## a shorted capacitor of polar (Pca21) ZrO2 (111) between Cr(111) electrodes, 6 cation planes thick, bcc Cr strained to fit the film, abrupt single-domain model, polarization counted from cubic fluorite
LDA on r²SCAN+rVV10 geometries results
remark: not checked against measurements; the electrode is strained by up to 6.5%; an electrode reconstructed; sensitive to spin
out-of-plane electric field in the film (negative when opposite to the polarization): 2.2 MV/cm

## Mo(110)/w-Al0.67Sc0.33N(0001)/Mo(110) capacitor in short circuit, 8 cation planes thick, ordered alloy with zigzag chains of the rarer cation, at +1% biaxial strain, bcc Mo strained to fit the film, abrupt single-domain model
r²SCAN+rVV10 results
remark: not checked against measurements
out-of-plane electric field in the film (negative when opposite to the polarization): 1.8 MV/cm

## (001)-oriented polar orthorhombic ZrO2 (space group Pca2_1) between short-circuited (110)-oriented molybdenum electrodes, 8 cation planes thick, bcc Mo strained to fit the film, abrupt single-domain model, polarization counted from cubic fluorite, with 1/2 O added and 1/2 H added for each outermost cation at its top interface, polarized toward the top interface
r²SCAN+rVV10 results
remark: not checked against measurements
out-of-plane electric field in the film (negative when opposite to the polarization): -0.5 MV/cm

## (001)-oriented polar orthorhombic Hf0.5Zr0.5O2 (space group Pca2_1) between short-circuited (110)-oriented tungsten electrodes, 8 cation planes thick, ordered alloy, at +1% biaxial strain, bcc W strained to fit the film, abrupt single-domain model, polarization counted from cubic fluorite
LDA on r²SCAN+rVV10 geometries results
remark: not checked against measurements
out-of-plane electric field in the film (negative when opposite to the polarization): 2.8 MV/cm

## a shorted capacitor of wurtzite Zn0.67Mg0.33O (0001) between N-ended ZrN(111) electrodes, 8 cation planes thick, ordered alloy with zigzag chains of the rarer cation, rock-salt ZrN strained to fit the film, abrupt single-domain model
PBEsol on r²SCAN+rVV10 geometries results
remark: not checked against measurements; an electrode reconstructed; a band edge is near the Fermi level in r2SCAN+rVV10, so carriers may spill into the film
out-of-plane electric field in the film (negative when opposite to the polarization): -3.1 MV/cm

## short-circuited Al(001)/PbZr0.5Ti0.5O3(001)/Al(001) capacitor with a tetragonal P4mm film, 16 cation planes thick, ending in (Zr,Ti)O2 below and PbO above, ordered alloy, fcc Al strained to fit the film, abrupt single-domain model, polarized away from the top interface
PBEsol on r²SCAN+rVV10 geometries results
remark: not checked against measurements
out-of-plane electric field in the film (negative when opposite to the polarization): -1.8 MV/cm

## shorted capacitor of wurtzite Al0.67Sc0.33N (0001) on Pt(111) and under W-ended WN(0001), 8 cation planes thick, ordered alloy with zigzag chains of the rarer cation, fcc Pt and NiAs-type WN strained to fit the film, abrupt single-domain model, polarized away from the top interface
LDA on r²SCAN+rVV10 geometries results
remark: not checked against measurements
out-of-plane electric field in the film (negative when opposite to the polarization): 7.6 MV/cm

## shorted metal/AlN/metal structure ((0001)-oriented wurtzite film, Ru(0001) electrodes), 8 cation planes thick, hcp Ru strained to fit the film, abrupt single-domain model, with 1/3 N added for each outermost cation at its top interface, polarized away from the top interface
r²SCAN+rVV10 results
remark: not checked against measurements
out-of-plane electric field in the film (negative when opposite to the polarization): 4.0 MV/cm

## short-circuited Fe(001)/KNbO3(001)/Fe(001) capacitor with a tetragonal P4mm film, 17 cation planes thick, ending in NbO2, bcc Fe strained to fit the film, abrupt single-domain model
PBEsol on r²SCAN+rVV10 geometries results
remark: not checked against measurements; sensitive to the k-mesh; carriers spilled into the film in r2SCAN+rVV10, so barriers and fields reflect a pinned band edge, not the interface
out-of-plane electric field in the film (negative when opposite to the polarization): -2.0 MV/cm

## TiN/o-Hf0.5Zr0.5O2/TiN stack in short circuit ((001)-oriented Pca2_1 film, Ti-terminated (111) electrodes), 8 cation planes thick, ordered alloy, rock-salt TiN strained to fit the film, abrupt single-domain model, polarization counted from cubic fluorite, with Hf in place of all the outermost cations at its top interface, polarized away from the top interface
LDA on r²SCAN+rVV10 geometries results
remark: not checked against measurements; the film became distorted at an interface
out-of-plane electric field in the film (negative when opposite to the polarization): -2.1 MV/cm

## PbTiO3(001) slab in the tetragonal P4mm phase between two O-terminated IrO2(110) contacts held at equal potential, 11 cation planes thick, ending in TiO2, rutile IrO2 strained to fit the film, abrupt single-domain model
PBEsol on r²SCAN+rVV10 geometries results
remark: not checked against measurements; an electrode reconstructed; a band edge is near the Fermi level in r2SCAN+rVV10, so carriers may spill into the film
out-of-plane electric field in the film (negative when opposite to the polarization): -2.0 MV/cm

## polar o-phase (Pca21) HfO2(001) with IrAl(110) top and bottom contacts shorted together, 8 cation planes thick, CsCl-type IrAl strained to fit the film, abrupt single-domain model, polarization counted from cubic fluorite
TASK on r²SCAN+rVV10 geometries results
remark: not checked against measurements; sensitive to the k-mesh
out-of-plane electric field in the film (negative when opposite to the polarization): 1.5 MV/cm

## shorted Hf0.5Zr0.5O2-based FeCAP (Pca21 phase, (111) orientation) with Ir(111) electrodes, 6 cation planes thick, ordered alloy, fcc Ir strained to fit the film, abrupt single-domain model, polarization counted from cubic fluorite, with 1/2 O removed and 1/2 F added for each outermost cation at its top interface, polarized away from the top interface
TASK on r²SCAN+rVV10 geometries results
remark: not checked against measurements
out-of-plane electric field in the film (negative when opposite to the polarization): 3.2 MV/cm

## a shorted capacitor of polar (Pca21) Hf0.5Zr0.5O2 (001) on Ti-ended TiN(111) and under Nb-ended NbN(111), 8 cation planes thick, ordered alloy, rock-salt TiN and rock-salt NbN strained to fit the film, abrupt single-domain model, polarization counted from cubic fluorite, polarized toward the top interface
RPBE on r²SCAN+rVV10 geometries results
remark: not checked against measurements; an electrode reconstructed; a band edge may be pinned at the Fermi level
out-of-plane electric field in the film (negative when opposite to the polarization): -2.6 MV/cm

## ZrB2/o-ZrO2/ZrB2 stack in short circuit ((001)-oriented Pca2_1 film, Zr-terminated (0001) electrodes), 8 cation planes thick, AlB2-type ZrB2 strained to fit the film, abrupt single-domain model, polarization counted from cubic fluorite
r²SCAN+rVV10 results
remark: not checked against measurements; the film became distorted at an interface
out-of-plane electric field in the film (negative when opposite to the polarization): -2.3 MV/cm

## a shorted capacitor of polar (Pca21) Hf0.5Zr0.5O2 (001) between Mo(110) electrodes, 8 cation planes thick, ordered alloy, bcc Mo strained to fit the film, abrupt single-domain model, polarization counted from cubic fluorite, with Zn in place of all the outermost cations and 1 O removed for each outermost cation at its top interface, polarized toward the top interface
RPBE on r²SCAN+rVV10 geometries results
remark: not checked against measurements; the film became distorted at an interface
out-of-plane electric field in the film (negative when opposite to the polarization): 0.4 MV/cm